Calculated properties

* orthorhombic In<sub>5</sub>Pt [Fmmm], Zn<sub>In</sub> defect (site 2 of 3), 1 out of 20: r²SCAN near-Fermi-level density of states (DOS, window half-width ≈ 0.4 eV) 0.252 states/eV per atom
* monoclinic HPbSeBr [C2/m], neutral Se<sub>Pb</sub> defect, 24-atom cell, μ<sub>i</sub> = μ<sub>i</sub>(pure element): mBEEF (remark: doubtful: it includes the strain energy of another functional's geometry) formation energy E<sub>f</sub> 1.6 eV
* Pt<sub>2</sub>TaMg, (110) thin film, thickness ≈ 12 Å: LDA near-Fermi-level density of states (DOS, window half-width ≈ 0.2 eV) 0.614 states/eV per atom
* hexagonal Sn<sub>2</sub>FeY<sub>6</sub> [P-62m], (10-10) facet, 13.9 Å thick film: r²SCAN near-Fermi-level density of states (DOS, window half-width ≈ 0.2 eV) 0.669 states/eV per atom, spin polarisation in the vicinity of the Fermi level -2.76 %, largest atomic spin magnetic moment 2.496 μB
* Ca8As5P [I-4], Ge substituting for As (site 1 of 2), 1 in 10: PET-MAD-S 1.6 (machine-learned potential) energy of substitution 1.8 eV
* Zn3S2Se [P3m1], (11-20) surface, 7.7 Å film: TPSS computed band gap 2.5 eV
* Ni<sub>2</sub>LiSi, (110) thin film, approximately 10 Å thick, with Mg on the outermost Li sites: HSE06 WF 3.8 eV
* tetragonal PtRhScY [P4mm], (1 1 0) facet, 9.4 Å thick film: HSE12s (remark: doubtful) near-Fermi-level density of states (DOS, window half-width ≈ 0.2 eV) 0.515 states/eV per atom
* CoI3 [R-3], sheet, 1 layer: PBEsol computed smallest valence-to-conduction band gap at the same k-point 0.827 eV
* tetragonal Cu<sub>2</sub>AgMg<sub>3</sub> [P4/mmm], neutral C<sub>i</sub> defect, 24-atom cell, μ<sub>i</sub> = μ<sub>i</sub>(pure element): HSE06 (remark: doubtful: it includes the strain energy of another functional's geometry) formation energy E<sub>f</sub> 2.2 eV
* orthorhombic Co<sub>3</sub>Ir<sub>3</sub>MoTa [Amm2]: r²SCAN (remark: doubtful: the cells may be in different spin or electronic states, so their differences needn't come from the stated change) near-Fermi-level density of states (DOS, window half-width ≈ 0.4 eV) 0.704 states/eV per atom
* tetragonal La<sub>5</sub>CS<sub>4</sub> [I4/m], (1 1 0) facet, 6.4 Å thick film: MACE-MPA-0 (machine-learned potential) surface energy 0.7 J/m²
* CuZrP2 [P4/nmm], Mn substituting for Cu, 1 in 8: r²SCAN energy of substitution -0.3 eV
* rhombohedral AgRb<sub>5</sub>Sb<sub>2</sub> [R-3m], neutral V<sub>Sb</sub> defect, 32 atoms/cell: HSE06 (remark: doubtful) computed largest gap near E<sub>F</sub> 0.854 eV, total spin magnetic moment of the cell 1 μB
* trigonal FeCs<sub>2</sub>F<sub>6</sub> [P-3m1], (11-20) facet, 6.1 Å thick film: HSE06 E<sub>vac</sub> − E<sub>CBM</sub> 5.0 eV
* cubic Ni<sub>2</sub>Si (dinickel silicide) [Fm-3m], (1 1 1) facet, 6.1 Å thick film: LDA WF 4.5 eV; vs observed: Ni2Si (Pnma): work function = 4.94 eV